Computed values

According to r2SCAN, TiNi4Pt (P6/mmm) has a Drude plasma frequency of 2.54 eV, an rms electron group velocity at EF of 2.19 ×10⁵ m/s, a bulk resistivity × electron mean free path of 20.5 ×10⁻¹⁶ Ω m², a lowest Drude plasma frequency of 2.22 eV, a largest intraband plasma frequency of 3.09 eV and a resistivity scaling figure of merit ρλ for the best axis of 12.1 ×10⁻¹⁶ Ω m².
At the r2SCAN level, Na3Ag5Cl8 (R-3m) shows an average Bader volume of Na of 9.1 Å^3, an average Bader volume of Ag of 19.5 Å^3 and an average Bader volume of Cl of 27.6 Å^3.